## rock salt tin antimonide, neutral interstitial H atom, 32-atom cell
DFT-LDA results
electronic DOS in a window of about ±0.4 eV centered on the Fermi energy: 0.463 states/eV per atom

## ordered Hf₀.₈Ti₀.₂C (R3̄m, #166)
SevenNet-l3i5 (machine-learned potential) results
formation energy per atom: -0.96 eV atom⁻¹

## chromium orthoniobate (I4̄m2, #119)
r²SCAN results
magnetic moment: 0.50 Bohr magnetons per atom

## V2MoO8, Hf substituting for V (site 2 of 2) in a sheet, 1 in 6
GGA-PBE results
remark: doubtful
ionization potential (IP): 8.45 eV

## Cd9ZnHg2S12 (Cm)
PET-OMat-S (machine-learned potential) results
formation energy per atom: -0.57 eV atom⁻¹

## TlScS₂ (P6₃/mmc, #194), neutral missing Sc atom, under +1% of biaxial strain in the (0001) plane, 32-atom cell
GGA-PBEsol results
average outward movement of the atoms coordinating the defect site: 0.010 Å
largest atomic shift in the host crystal: 0.657 Å

## W₂MoSi₆ (110) surface (I4/mmm, #139), 6.8 Å film
optB88-vdW results
WF: 4.47 eV

## HfZrS₃O (Amm2, #38)
GGA-PBE results
lattice parameter a: 3.555 Å
lattice parameter b: 8.699 Å
unit-cell parameter c: 7.667 Å

## SnSi5Ge6 (Pm), neutral Si vacancy (site 2 of 5), 24-atom cell
r²SCAN results
average outward movement of the atoms coordinating the defect site: -0.124 Å
largest atomic shift in the host crystal: 0.455 Å

## TaNb₂C₃ (001) surface (Immm, #71), 9.5 Å film
GGA-PBE results
⟨d_NN⟩: 2.168 Å
separation of the film's two opposite outermost atomic planes: 7.905 Å
shortest interatomic distance d_min: 2.093 Å

## ordered TaMo₀.₅W₀.₅Se₄ (Imm2, #44), Sb-on-Se substitution (site 2 of 4), 12.5% Sb
PBE+D3(BJ) results
electronic DOS in a window of about ±0.4 eV centered on the Fermi energy: 0.347 states/eV per atom

## metallic silver (Fm3̄m, #225)
GGA-PBE results
remark: doubtful
electronic DOS in a window of about ±0.2 eV centered on the Fermi energy: 0.256 states/eV per atom

## zinc gallium sulfide, Cu-on-Zn substitution in a sheet, 1 in 4
DFT-LDA results
WF: 4.99 eV

## ordered In₀.₅Ga₀.₅S₀.₅Se₀.₅ (R3m, #160)
PBE+D3(BJ) results
atomic volume: 25.1 Å^3/atom

## ScVAl₂ (110) surface (Pmmm, #47), 9.1 Å film
MACE-MPA-0 (machine-learned potential) results
E_surf: 1.18 J/m²

## nickel disilicide (111) surface (Fm3̄m, #225), 12.4 Å film
GGA-PBE results
electronic DOS in a window of about ±0.2 eV centered on the Fermi energy: 0.305 states/eV per atom

## K₃Cl₂Br (P3̄m1, #164)
GGA-PBE results
theoretical max. energy gap near E_F: 4.465 eV
theoretical HOMO-LUMO gap: 4.465 eV

## Pb2Sn4Se3Te3 (P2/m), In substituting for Sn (site 2 of 2), 1 in 8
r²SCAN results
remark: doubtful: the cells may differ in a second way, such as a distortion that only some of them made, so their differences needn't come from the stated change
lattice parameter a: 7.608 Å
lattice parameter b: 4.384 Å
unit-cell parameter c: 11.02 Å
mean distance between the dopant and its 6 nearest neighbours: 3.112 Å
relative change in volume per atom: 0.410 %

## GeSi2 (C2/m), (100) surface, 11.8 Å film, hydrogen-capped
GGA-PBE results
surface energy γ relative to the bulk crystal and gas-phase H₂: 0.243 J/m²

## silver tetrathioarsenate (P4̄3m, #215)
LAK results
remark: doubtful
electronic DOS in a window of about ±0.4 eV centered on the Fermi energy: 0.065 states/eV per atom

## wurtzite cadmium monoxide (112̄0) surface, 5.5 Å film
DFT-LDA results
remark: doubtful: it includes the strain energy of another functional's geometry
E_surf: 1.20 J/m²
observed: CdO (Fm-3m): mean surface energy = 0.5 J/m² (rough surface enthalpy from heat of dissolution of powder, heat of solution calorimetry)

## disodium selenate (Fddd, #70), neutral Na self-interstitial, 28-atom cell
HSEsol results
remark: doubtful
theoretical max. energy gap near E_F: 1.988 eV

## Pt2Pd2Se4TeS3, sheet
MS2 results
remark: doubtful
ionization potential (IP): 5.63 eV

## Na4Bi3SbSe8 (R-3m)
GGA-PBE results
electron effective mass m*: 0.25 m0